Simulation summary

Calculations on amorphous In2O3-ZnO-GeO2-Al2O3 (molar ratio 56.5:21:17.7:4.8) with r2SCAN with HSE06's shift (remark: a learned potential made the glass) yield an index of refraction at 633 nm of 2.061.

With r2SCAN with HSE06's shift, we obtain for amorphous Si0.53Mg0.47O0.72N0.54 (remark: a learned potential made the glass) a theoretical Tauc bandgap E_g of 4.80 eV and an index of refraction at 633 nm of 1.779.

With r2SCAN, we obtain for Ni65B35 glass (remark: a learned potential made the glass) a dens. of 7.849 g/cm^3, a mean number of nearest neighbours of 11.5, a mean bond length ⟨d⟩ of 2.304 angstrom and a formation energy relative to the pure elements of -0.170 eV/atom.

With r2SCAN, we obtain for amorphous Ta2O5-HfO2-TiO2-Y2O3 (molar ratio 35.7:31.4:25.7:7.1) (remark: a learned potential made the glass) a zero-frequency dielectric constant of 20.1.

With r2SCAN+rVV10, we obtain for amorphous Hf82Al12Ba6 oxide (remark: a learned potential made the glass) a dens. of 8.585 g/cm^3, an elastic modulus (E) of 137 GPa, an average cation CN of 6.30, a mean bond length ⟨d⟩ of 2.139 angstrom and a formation energy relative to the pure elements of -3.66 eV/atom.

With r2SCAN, we obtain for amorphous Si63Al30Y7 oxide (remark: a learned potential made the glass) an energy of formation (E_form) of -3.019 eV/atom.

With r2SCAN, we obtain for amorphous In85Si15 oxide (remark: a learned potential made the glass) a zero-frequency dielectric constant of 13.7.

Calculations on amorphous Hf43Zr24Mg19Si14 oxide with r2SCAN+rVV10 (remark: a learned potential made the glass) yield a dens. of 6.540 g/cm^3, an elastic modulus (E) of 124 GPa, an average cation CN of 5.74, a mean bond length ⟨d⟩ of 2.050 angstrom and a formation energy relative to the pure elements of -3.48 eV/atom.

Calculations on amorphous Hf43Al26Zr26Y5 oxynitride with 46% N with r2SCAN (remark: a learned potential made the glass) yield a zero-frequency dielectric constant of 24.3.

With r2SCAN with HSE06's shift, we obtain for amorphous Ta2O5-HfO2 (molar ratio 62.6:37.4) (remark: a learned potential made the glass) a theoretical Tauc bandgap E_g of 4.80 eV and an index of refraction at 633 nm of 2.097.

With r2SCAN, we obtain for Fe69P24Mo7 glass (remark: a learned potential made the glass) a dens. of 7.242 g/cm^3, a mean number of nearest neighbours of 12.1, a mean bond length ⟨d⟩ of 2.572 angstrom and a formation energy relative to the pure elements of -0.129 eV/atom.

With r2SCAN with HSE06's shift, we obtain for amorphous Al50Ti25Ta20Hf5 oxide (remark: a learned potential made the glass) a theoretical Tauc bandgap E_g of 4.38 eV and an index of refraction at 633 nm of 1.991.